PET-OMat-S (machine-learned potential) predicts that the tantalum niobium vanadium carbide Ta3NbV2C6 [P4mm] has a volume per atom of 10.7 Å3/atom.

optPBE-vdW gives intermetallic Mg2YAg [F-43m] a stiffness matrix element C44 of 33.57 GPa, a VRH Poisson's ratio of 0.318, an aggregate compressional wave velocity VP of 4.194 km/s, a speed of sound (shear waves, polycrystal) of 2.166 km/s and an elastic-constant Debye temperature TD of 255.6 K.

MS2 gives AlB2-type TaB2 [P6/mmm] (-2% uniaxial strain along [11-20]) a density of electronic states g(E) within roughly 0.2 eV on either side of the Fermi level of 0.334 states/eV per atom and a mean magnitude of the group velocity on the Fermi surface of 8.856 10⁵ m/s.

DFT (PBEsol) predicts that the strontium iridium germanide SrIrGe3 [I4mm] has a formation energy per atom of -0.58 eV/atom.

r2SCAN meta-GGA gives the palladium aluminum oxide PdAlO2 [R-3m] a density of electronic states g(E) within roughly 0.2 eV on either side of the Fermi level of 0.110 states/eV per atom.

DFT (PBEsol) gives Pb3CdS4 [R-3m] a formation energy per atom of -0.55 eV/atom.

RS-DDH predicts that RhKTeSe [R3m] has a calculated E_gap of 1.31 eV.

r2SCAN meta-GGA predicts that AlB4N4P [R3m] has a formation energy per atom of -0.74 eV/atom.